First-principles data

amorphous indium zinc oxide with an atomic In:Zn ratio of 1:1, Zn atom (bonded to 4 O; 3.39 Å from the defect) at an O vacancy (charge +2; the missing O was bonded to 1 In and 2 Zn; nearest metals Zn at 2.0 Å, In at 2.1 Å, Zn at 2.4 Å, Zn at 3.4 Å and Zn at 3.4 Å)
functional: r²SCAN
remark: not checked against measurements; a learned potential made the glass; includes a lasting rearrangement of the glass; without the cell's charged background, about 0.2 eV higher per unit of positive charge; with the core hole its sign may differ
initial-state Zn 1s binding-energy shift (relative to its element's mean in the defect-free film): 0.04 eV
initial-state Zn 1s binding-energy shift (relative to the same atom without the defect): 0.23 eV

nitrided SiO2 on the 4H-SiC{0001} faces, Si atom (bonded to 3 O at 1.62 to 1.64 Å and 1 C at 1.96 Å; 1.0 Å from the defect's centre; 1.4 Å into the amorphous SiO2 from the interface at the C face (000-1) of 4H-SiC) at an O vacancy (charge 0; 0.6 Å into the amorphous SiO2 from the interface at the C face (000-1) of 4H-SiC) in a stack
functional: HSE06 ΔSCF
remark: atoms' shifts narrowly missed their lab check; one small model of the interface; a lower structure may be missing; the frozen core made Si's shifts 12% too large in test molecules; includes this model's interface dipole
core-level Si 2p binding-energy shift (relative to the mean line inside the 4H-SiC without the defect): 2.20 eV

amorphous In-Ga-Zn oxide (In:Ga:Zn = 3:2:1), O atom (bonded to 2 In, 1 Ga and 1 Zn; 2.84 Å from the defect) at an O vacancy (charge 0; the missing O was bonded to 1 In, 1 Ga and 1 Zn; nearest metals In at 1.8 Å, Ga at 2.5 Å, Zn at 2.6 Å, Zn at 2.7 Å and In at 3.3 Å)
functional: LAK on r2SCAN geometries
remark: such values missed their lab check; a learned potential made the glass; it may ionize in a larger cell
quadrupole coupling C_Q of ¹⁷O: -3.71 MHz

Co substituting for Al at the coincidence θ-CuAl2–TaN interface (Al-terminated CuAl2(001), N-terminated WC-type TaN(0001)), solute substitution for Al at a distance of 2.9 Å from the interface plane, one solute per 1.08 nm², 3:15 surface-cell coincidence, 15° rotation, strain on TaN 0.1% and -3.7%
functional: r²SCAN
remark: not checked against measurements; an idealized interface, with no sites tried inside the TaN
segregation energy from a substitutional site in bulk CuAl2 (negative if bound): -1.09 eV